Q: What does r²SCAN give for amorphous nickel-aluminum-phosphorus (64 at.% Ni, 20 at.% Al and 16 at.% P) (remark: a learned potential made the glass; not converged)?
A: The thermopower at 300 K is 3.9 μV/K.

Q: What does r²SCAN give for amorphous calcium-titanium-zirconium-nickel (54 at.% Ca, 21 at.% Ti, 18 at.% Zr and 7 at.% Ni) (remark: a learned potential made the glass; the alloy has partly unmixed; not converged)?
A: The thermopower at 300 K is -0.3 μV/K.

Q: What does r²SCAN give for a-Al9Y (remark: a learned potential made the glass; some cells are partly ordered; not converged)?
A: The thermopower at 300 K is 3.3 μV/K.

Q: What does r²SCAN give for a-Ca7Zr2La (remark: a learned potential made the glass; the alloy has partly unmixed; some cells are partly ordered; not converged)?
A: The thermopower at 300 K is 2.4 μV/K.

Q: What does r²SCAN give for amorphous Ni44P25Pt16Au15 (remark: a learned potential made the glass; not converged)?
A: The thermopower at 300 K is -1.4 μV/K.

Q: What does r²SCAN give for amorphous Ti51Hf26Nb18Al5 (remark: a learned potential made the glass; some cells are partly ordered; not converged)?
A: The thermopower at 300 K is 2.0 μV/K.

Task: estimate the r²SCAN result for amorphous W49Ni30N21 (remark: a learned potential made the glass; not converged).
Answer: thermopower at 300 K -0.4 μV/K

Q: What does r²SCAN give for amorphous nickel-hafnium-silicon (66 at.% Ni, 28 at.% Hf and 6 at.% Si) (remark: a learned potential made the glass; not converged)?
A: The thermopower at 300 K is 1.8 μV/K.

Q: What does r²SCAN give for amorphous copper-yttrium-titanium (64 at.% Cu, 23 at.% Y and 13 at.% Ti) (remark: a learned potential made the glass; not converged)?
A: The thermopower at 300 K is 4.5 μV/K.

Task: estimate the r²SCAN result for a-Ta4W4SiC (remark: a learned potential made the glass; not converged).
Answer: thermopower at 300 K -1.4 μV/K

Q: What does r²SCAN give for amorphous tungsten-aluminum-niobium (76 at.% W, 18 at.% Al and 6 at.% Nb) (remark: a learned potential made the glass; some cells are partly ordered; not converged)?
A: The thermopower at 300 K is -1.6 μV/K.

Q: What does r²SCAN give for amorphous Ni60Hf31Ta9 (remark: a learned potential made the glass; some cells are partly ordered; not converged)?
A: The thermopower at 300 K is 0.1 μV/K.